Calculated properties

Task: estimate the DFT (r2SCAN) result for Al3GaIn3N7 (Cm).
Answer: directionally averaged hole effective mass (harmonic mean) 0.885 mₑ and formation energy referenced to the Imm2 phases of In4Al3N7 and Ga4Al3N7 18.67 meV per atom

Q: What does rVV10 give for PtS6SnTi (R3)?
A: The directionally averaged hole effective mass (harmonic mean) is 0.956 mₑ.

Q: What does DFT-LDA give for HfS4Sn (C2/c)?
A: The directionally averaged hole effective mass (harmonic mean) is 0.977 mₑ.

Task: estimate the WC result for CaPb4S5 (Immm).
Answer: directionally averaged hole effective mass (harmonic mean) 0.219 mₑ

Q: What does DFT (PBEsol) give for AuBr3ClNa5 (Cm)?
A: The directionally averaged hole effective mass (harmonic mean) is 1.298 mₑ and the formation energy referenced to the C2/m phases of Na5AuCl4 and Na5AuBr4 is 2.128 meV per atom.

Q: What does rVV10 give for a nanosheet of I2PdSe6 (P-1) (layer count 2)?
A: The directionally averaged hole effective mass (harmonic mean) is 1.266 mₑ.

Q: What does SCAN give for Ca8BiAs3O2 (Amm2)?
A: The directionally averaged hole effective mass (harmonic mean) is 0.323 mₑ.

Q: What does DFT (r2SCAN) give for Ge5C3 (I-42m)?
A: The directionally averaged hole effective mass (harmonic mean) is 0.232 mₑ, the Voigt–Reuss–Hill shear modulus is 114.7 GPa, the E_Hill is 270.2 GPa, the elastic stiffness coefficient c11 is 254.9 GPa, the elastic stiffness coefficient c12 is 81.00 GPa and the elastic stiffness coefficient c13 is 84.69 GPa.

Task: estimate the DFT (PBEsol) result for AsCo2GaNb2 (I-42d).
Answer: directionally averaged hole effective mass (harmonic mean) 0.387 mₑ

Q: What does DFT (r2SCAN) give for ZnAs2 (zinc diarsenide) (Pna21)?
A: The directionally averaged hole effective mass (harmonic mean) is 0.470 mₑ and the median photon energy of the optical transitions is 3.982 eV.
As measured, ZnAs2 (monoclinic, P21/c) has a hole mass of 2.45 m_e.

Q: What does rSCAN give for Ba3CaO4 (Pm-3m)?
A: The directionally averaged hole effective mass (harmonic mean) is 0.909 mₑ.

Task: estimate the hybrid DFT (HSE06) result for As3N4O4Sb (P1) (remark: doubtful).
Answer: directionally averaged hole effective mass (harmonic mean) 2.167 mₑ